First-principles data

NiAs-type AlP in P63/mmc, Mg substituting for Al, 1 in 18 by HSE06 -> density of states within about 0.4 eV of the Fermi level 0.181 states/eV per atom
Rh2Ir7La3 in No. 12, Pd_Rh, 1 in 6 by HSE06 -> density of states within about 0.4 eV of the Fermi level 0.596 states/eV per atom
Al5RuSc in No. 123, Au_Ru, 1 in 4 by HSE06 -> density of states within about 0.4 eV of the Fermi level 0.241 states/eV per atom
Ba2S in No. 129, N_i[0], 24-atom cell by BLYP -> density of states within about 0.4 eV of the Fermi level 0.765 states/eV per atom
NbWMo2Se8 in Cm, neutral Se vacancy (site 4 of 8), 24-atom cell by HSE06 -> density of states within about 0.4 eV of the Fermi level 0.260 states/eV per atom
Co2C in No. 58, Sn_Co, 1 in 16 by r²SCAN -> density of states within about 0.4 eV of the Fermi level 0.778 states/eV per atom
GaZr2C in No. 160, Ge_Ga, 1 in 7 by BEEF-vdW -> density of states within about 0.4 eV of the Fermi level 0.417 states/eV per atom
Ni11SbGe4S16 in No. 119 by HSE06 -> density of states within about 0.4 eV of the Fermi level 0.525 states/eV per atom
Ti12Zr6O in No. 166, V_Zr[0], 38-atom cell by HSE06 -> density of states within about 0.4 eV of the Fermi level 0.702 states/eV per atom
GaCr2Se4 in No. 227, Se_Ga[0], 28-atom cell by r²SCAN -> density of states within about 0.4 eV of the Fermi level 0.295 states/eV per atom, spin polarisation near the Fermi level 45.10 %, net spin moment of the cell 24.56 μB, largest spin moment on one atom 3.239 μB
La4Ru4SnGeSi2 in I4mm by HSE06 -> density of states within about 0.4 eV of the Fermi level 0.578 states/eV per atom, shear modulus (Hill average) 41.01 GPa, Young's modulus (Hill average) 103.2 GPa, highest zone-centre vibration of the computed cell 341.9 cm⁻¹, energy of mixing from La2Ru2GeSi and La2Ru2SnSi in the P4mm structure 9.015 meV/atom, Poisson's ratio (Hill average) 0.258
Ag6InAl in R-3, neutral In-on-Al antisite, 32-atom cell by r2SCAN+SOC -> density of states within about 0.4 eV of the Fermi level 0.261 states/eV per atom
NbTa2HfC4 in No. 160, Pb_Hf, 1 in 4 by r2SCAN+rVV10 -> density of states within about 0.4 eV of the Fermi level 0.308 states/eV per atom
RhNb in No. 10, Cu_Rh (site 2 of 2), 1 in 12 by r2SCAN+SOC -> density of states within about 0.4 eV of the Fermi level 0.878 states/eV per atom
Al6VTa in No. 123, Ti_Ta, 1 in 4 by WC -> density of states within about 0.4 eV of the Fermi level 0.282 states/eV per atom
HfTe2 in No. 164, under -2.4% of biaxial strain in the (0001) plane by optB88-vdW (remark: doubtful) -> density of states within about 0.4 eV of the Fermi level 0.260 states/eV per atom
Mg4VN4 in P-43m by r2SCAN+rVV10 -> density of states within about 0.4 eV of the Fermi level 0.252 states/eV per atom, spin polarisation near the Fermi level 99.99 %, largest spin moment on one atom 1.145 μB
GaCo2Zr5 in No. 140, Zn_Ga, 1 in 4 by HSE06 -> density of states within about 0.4 eV of the Fermi level 0.678 states/eV per atom
RhZr6Sb2 in No. 157, In_Sb, 1 in 6 by r²SCAN -> density of states within about 0.4 eV of the Fermi level 0.830 states/eV per atom
GaCu2AuS4 in No. 121 by r2SCAN+SOC -> density of states within about 0.4 eV of the Fermi level 0.578 states/eV per atom
Ti3Ga5 in Pmmm, W substituting for Ti (next to 8 Ga and 4 Ti), 1 in 12 by r²SCAN -> density of states within about 0.4 eV of the Fermi level 0.421 states/eV per atom
Pt2Ca5 in No. 2 by r²SCAN -> density of states within about 0.4 eV of the Fermi level 0.521 states/eV per atom
Cd6Ba5 in No. 187 by r2SCAN-L -> density of states within about 0.4 eV of the Fermi level 0.919 states/eV per atom
AgCu17Au18 in No. 160 by PBEsol -> density of states within about 0.4 eV of the Fermi level 0.313 states/eV per atom